Simulation summary

- Cs$_2$ThIBr$_5$ [I4mm]: HSE06 density ρ 4.283 g cm⁻³, average nearest-neighbour interatomic distance 3.135 angstrom, length of lattice vector a 8.214 angstrom, c-axis lattice parameter 11.77 angstrom, average I nearest-neighbor distance 3.089 angstrom, average Br nearest-neighbor distance 2.828 angstrom
- BaPbMgF$_6$ [Cmcm]: SevenNet-0 (machine-learned potential) formation enthalpy -3.2 eV per atom